Computed values

An O atom (bonded to 4 In; 3.03 Å from the defect) at an O vacancy with one H 4.3 Å away (charge -1; as H on metal; the missing O was bonded to 2 In and 1 Ga; the metals nearest to the vacant site are In at 1.8 Å, In at 2.0 Å, In at 2.2 Å, In at 2.3 Å and In at 3.8 Å) in amorphous oxide of In and Ga in the atomic ratio 2:1 was studied in r²SCAN (remark: not checked against measurements; a learned potential made the glass; it may ionize in a larger cell; metals trap two of the electrons, and in HSE06 such forms are almost never as stable as charge +1; without the cell's charged background, about 0.2 eV higher per unit of positive charge; with the core hole its sign may differ), where its initial-state contribution to the O 1s binding energy shift from the average over O atoms in the defect-free film equals 0.68 eV and its initial-state chemical shift of the O 1s XPS binding energy from the same atom's defect-free value equals -0.01 eV.